Computed values

Calculations on SnV (R-3m, No. 166) with r²SCAN yield a crystallographic density D<sub>x</sub> of 7.871 g/cm^3, an average nearest-neighbor distance ⟨d<sub>NN</sub>⟩ of 2.838 Å, an a of 3.046 Å, a c of 13.36 Å and a shortest interatomic distance involving Sn of 2.838 Å.
Calculations on Ni<sub>2</sub>Ti (Fd-3m, No. 227) (+1.6% uniaxial strain along [001]) with r²SCAN yield a crystallographic density D<sub>x</sub> of 7.434 g/cm^3, an average nearest-neighbor distance ⟨d<sub>NN</sub>⟩ of 2.474 Å, a minimum distance from Ni to its nearest neighbors of 2.338 Å, a d<sub>max</sub> from Ni to its first coordination shell of 2.363 Å and a mean strain normal to the load axis of -0.489 %.
With r2SCAN+D3(BJ), we obtain for Al2S2Te (C2/m) a crystallographic density D<sub>x</sub> of 3.428 g/cm^3, an average nearest-neighbor distance ⟨d<sub>NN</sub>⟩ of 2.343 Å, an a of 21.38 Å, a unit cell dimension b of 3.667 Å, a c of 6.093 Å and a conventional-cell β of 94.61 deg.
Calculations on Pt<sub>2</sub>ScLa (Amm2, No. 38) with r²SCAN yield a crystallographic density D<sub>x</sub> of 10.83 g/cm^3, an average nearest-neighbor distance ⟨d<sub>NN</sub>⟩ of 2.870 Å, an a of 4.486 Å, a unit cell dimension b of 3.733 Å, a c of 10.51 Å and a mean bond length between the Sc site and its 7 nearest neighbours of 2.955 Å.
Calculations on Y2ScCu3O6 (C2/m) with HSE06 yield a crystallographic density D<sub>x</sub> of 4.881 g/cm^3, an average nearest-neighbor distance ⟨d<sub>NN</sub>⟩ of 1.924 Å, an a of 5.931 Å, a unit cell dimension b of 10.27 Å, a c of 6.023 Å and a conventional-cell β of 109.2 deg.
Calculations on MgB2C2 (I4/mcm) with r²SCAN yield a crystallographic density D<sub>x</sub> of 2.557 g/cm^3, an average nearest-neighbor distance ⟨d<sub>NN</sub>⟩ of 1.717 Å, an a of 5.265 Å, a c of 6.554 Å and a mean bond length between the Mg site and its 16 nearest neighbours of 2.593 Å.
Calculations on MoW<sub>2</sub>TiS<sub>2</sub>Se<sub>6</sub> (Pmm2, No. 25) with r2SCAN+D3(BJ) yield a crystallographic density D<sub>x</sub> of 7.231 g/cm^3, an average nearest-neighbor distance ⟨d<sub>NN</sub>⟩ of 2.486 Å, an a of 3.299 Å, a unit cell dimension b of 12.69 Å, a c of 5.756 Å and a mean interatomic distance between tungsten and its 6 nearest neighbouring atoms of 2.530 Å.
With r²SCAN, we obtain for SnAuAs (P3m1, No. 156) a crystallographic density D<sub>x</sub> of 9.936 g/cm^3, an average nearest-neighbor distance ⟨d<sub>NN</sub>⟩ of 2.724 Å, an a of 3.924 Å, a c of 4.897 Å and a mean bond length between the Sn site and its 6 nearest neighbours of 2.852 Å.
With HSE06, we obtain for Li<sub>3</sub>AsSe<sub>3</sub>S (Cm, No. 8) a crystallographic density D<sub>x</sub> of 3.292 g/cm^3, an average nearest-neighbor distance ⟨d<sub>NN</sub>⟩ of 2.332 Å, an a of 8.267 Å, a unit cell dimension b of 8.298 Å, a c of 6.734 Å and a conventional-cell β of 127.2 deg.
Calculations on BaNi2As2 (P-3m1) with r²SCAN yield a crystallographic density D<sub>x</sub> of 6.535 g/cm^3, an average nearest-neighbor distance ⟨d<sub>NN</sub>⟩ of 2.470 Å, an a of 3.969 Å, a c of 7.536 Å and a mean bond length between the Ba site and its 6 nearest neighbours of 3.262 Å.
With r²SCAN, we obtain for Al<sub>3</sub>CdY<sub>3</sub>Ge<sub>2</sub> (P-62m, No. 189) a crystallographic density D<sub>x</sub> of 5.348 g/cm^3, an average nearest-neighbor distance ⟨d<sub>NN</sub>⟩ of 2.804 Å, an a of 7.131 Å, a c of 4.268 Å and a mean bond length between the Cd site and its 9 nearest neighbours of 2.828 Å.
Calculations on In<sub>3</sub>Cu<sub>3</sub>SiSe<sub>8</sub> (P-4, No. 81) with HSE06 yield a crystallographic density D<sub>x</sub> of 5.276 g/cm^3, an average nearest-neighbor distance ⟨d<sub>NN</sub>⟩ of 2.431 Å, an a of 5.833 Å, a c of 11.05 Å and a mean bond length between the In site and its 4 nearest neighbours of 2.604 Å.
With r²SCAN, we obtain for Al<sub>2</sub>ZnCdLa (I-4m2, No. 119) a crystallographic density D<sub>x</sub> of 5.694 g/cm^3, an average nearest-neighbor distance ⟨d<sub>NN</sub>⟩ of 2.764 Å, an a of 4.403 Å, a c of 11.15 Å and a mean bond length between the Cd site and its 4 nearest neighbours of 2.669 Å.
Calculations on Ge<sub>2</sub>Ga<sub>2</sub>Se<sub>5</sub> (R3m, No. 160) with rVV10 yield a crystallographic density D<sub>x</sub> of 5.291 g/cm^3, an average nearest-neighbor distance ⟨d<sub>NN</sub>⟩ of 2.620 Å, an a of 3.848 Å, a c of 49.89 Å and a mean bond length between the Ga site and its 6 nearest neighbours of 2.709 Å.
Calculations on Al<sub>2</sub>Te<sub>5</sub> (Cmc2<sub>1</sub>, No. 36) with r2SCAN+D3(BJ) yield a crystallographic density D<sub>x</sub> of 4.993 g/cm^3, an average nearest-neighbor distance ⟨d<sub>NN</sub>⟩ of 2.663 Å, an a of 4.164 Å, a unit cell dimension b of 16.02 Å, a c of 13.80 Å and a mean bond length between the Al site and its 4 nearest neighbours of 2.650 Å.
With r²SCAN, we obtain for Nb<sub>3</sub>Ta<sub>3</sub>As<sub>3</sub>SbP<sub>2</sub> (C2, No. 5) a crystallographic density D<sub>x</sub> of 9.696 g/cm^3, an average nearest-neighbor distance ⟨d<sub>NN</sub>⟩ of 2.564 Å, an a of 4.904 Å, a unit cell dimension b of 11.72 Å, a c of 7.729 Å and a conventional-cell β of 108.5 deg.
Calculations on InSrBa<sub>2</sub>C (P4/mmm, No. 123) with r²SCAN yield a crystallographic density D<sub>x</sub> of 4.672 g/cm^3, an average nearest-neighbor distance ⟨d<sub>NN</sub>⟩ of 3.013 Å, a c of 5.654 Å and a mean bond length between the C site and its 6 nearest neighbours of 2.791 Å.
Calculations on CuGeAsS (R3m, No. 160) with r²SCAN yield a crystallographic density D<sub>x</sub> of 5.035 g/cm^3, an average nearest-neighbor distance ⟨d<sub>NN</sub>⟩ of 2.283 Å, an a of 3.843 Å, a c of 18.81 Å and a mean bond length between the S site and its 4 nearest neighbours of 2.276 Å.
Calculations on CdLiSeI (R3m, No. 160) with r²SCAN yield a crystallographic density D<sub>x</sub> of 4.446 g/cm^3, an average nearest-neighbor distance ⟨d<sub>NN</sub>⟩ of 2.603 Å, an a of 4.388 Å, a c of 21.85 Å and a mean bond length between the Cd site and its 3 nearest neighbours of 2.638 Å.
Calculations on Zr4Fe2Pd2Bi3Sb (C2) with HSE06 yield a crystallographic density D<sub>x</sub> of 9.682 g/cm^3, an average nearest-neighbor distance ⟨d<sub>NN</sub>⟩ of 2.645 Å, an a of 13.91 Å, a unit cell dimension b of 6.300 Å, a c of 6.286 Å and a conventional-cell β of 116.4 deg.
With r²SCAN, we obtain for Pb<sub>5</sub>SnSe<sub>6</sub> (P-31m, No. 162) a crystallographic density D<sub>x</sub> of 7.630 g/cm^3, an average nearest-neighbor distance ⟨d<sub>NN</sub>⟩ of 3.077 Å, an a of 7.376 Å, a c of 7.522 Å and a mean bond length between the Se site and its 6 nearest neighbours of 3.095 Å.
With r²SCAN, we obtain for LiScO<sub>2</sub> (R-3m, No. 166) a crystallographic density D<sub>x</sub> of 2.770 g/cm^3, an average nearest-neighbor distance ⟨d<sub>NN</sub>⟩ of 1.859 Å, an a of 3.203 Å, a c of 16.98 Å and a mean bond length between the Li site and its 2 nearest neighbours of 1.768 Å.
Calculations on Cd<sub>2</sub>MgO<sub>3</sub> (P3m1, No. 156) with r²SCAN yield a crystallographic density D<sub>x</sub> of 5.535 g/cm^3, an average nearest-neighbor distance ⟨d<sub>NN</sub>⟩ of 2.082 Å, an a of 3.440 Å, a c of 8.700 Å and a mean bond length between the Cd site and its 4 nearest neighbours of 2.186 Å.
Calculations on Ti<sub>2</sub>NiHfSi<sub>4</sub> (Pm, No. 6) with r²SCAN yield a crystallographic density D<sub>x</sub> of 6.081 g/cm^3, an average nearest-neighbor distance ⟨d<sub>NN</sub>⟩ of 2.412 Å, an a of 4.915 Å, a unit cell dimension b of 3.694 Å, a c of 6.794 Å and a conventional-cell β of 99.66 deg.